Computed values

According to DFT (LDA), monoclinic BiCuO2 (space group P2_1/m) (remark: doubtful: it includes the strain energy of another functional's geometry) has an energy relative to the Pma2 structure of -214.4 meV/atom.